Computed values

monoclinic bismuth niobate(11-1) (No. 13) | r2SCAN meta-GGA | valence band maximum below the vacuum level: 6.89 eV
orthorhombic La2SnO5(210) (No. 62) | r2SCAN meta-GGA | valence band maximum below the vacuum level: 6.02 eV
BeAl2O4 (Fd-3m), (100) surface | r2SCAN meta-GGA | valence band maximum below the vacuum level: 6.95 eV
orthorhombic SrAg2SiS4(100) (No. 23) | r2SCAN+rVV10 | valence band maximum below the vacuum level: 5.26 eV
SnGe5 (P-1), (2-10) surface | r2SCAN+rVV10 | valence band maximum below the vacuum level: 4.93 eV
orthorhombic Sr2InMoO5N(110) (No. 36) | r2SCAN meta-GGA | valence band maximum below the vacuum level: 5.17 eV
LaVO4 (Cmce), (010) surface | r2SCAN meta-GGA | valence band maximum below the vacuum level: 7.20 eV
orthorhombic BaGeN2(010) (No. 64) | r2SCAN meta-GGA | valence band maximum below the vacuum level: 1.96 eV